DFT results

Calculations on an O atom (bonded to 1 In and 2 Ga; 3.25 Å from the defect) at an O vacancy (charge +2; the missing O was bonded to 1 Ga and 2 Zn; nearest metals Zn at 2.2 Å, Zn at 2.4 Å, Ga at 2.5 Å, Ga at 2.7 Å and Ga at 2.7 Å) in amorphous InGaZnO$_4$ quenched at 270 K/ps with HSE06 on r2SCAN geometries (remark: such values missed their lab check; a learned potential made the glass; includes a lasting rearrangement of the glass) yield an electric quadrupole coupling constant C_Q of the O-17 nucleus of 4.05 MHz.